First-principles data

| compound | symmetry | method | sunlight absorbed by an opaque piece [%] | daylight through a 10 nm film [%] | width of hyperbolic range [eV] | mean interband ε2 from 800 to 2500 nm |
|---|---|---|---|---|---|---|
| La3SbAs2 | Immm | r²SCAN+rVV10 | 64 | 44 | 0.00 | 10 |
| TmPdAs | Pnma | r²SCAN | 55 | 23 | 0.00 | 9.4 |